DFT results

crystal; symmetry; theory; remark; net magnetic moment μ [μB/atom]
CrGe16P32Zn15; I-4, no. 82; DFT-HSE06; the magnetic order is undecided; 0.1
La3N3Ni2Si2; I4/mmm, no. 139; DFT-PBEsol; -; 0.0
TaCd7Zn8Sn16Sb32; P-4; r²SCAN+rVV10; the magnetic order is undecided; 0.0
CrPd6Te2; I4mm; DFT-r2SCAN; -; 0.0
DyCoSn2; P4/nmm; r²SCAN+rVV10; 4f moments left out; 0.0
Fe2Zn5; C2/m, no. 12; DFT-r2SCAN; -; 0.0
PrPd2Si2; I4/mmm; DFT-r2SCAN; 4f moments left out; 0.0
Fe2Ga2S5; P-3m1; r²SCAN+rVV10; -; 0.0
Ag8Sn3; P21/m, no. 11; DFT-r2SCAN; -; 0.0
NiScSi3; Cmmm, no. 65; DFT-r2SCAN; -; 0.0
Ga3MnRu4; I4/mmm, no. 139; OFR2; the magnetic order is undecided; 0.0
La4Mg; I4/mmm; r²SCAN+rVV10; -; 0.1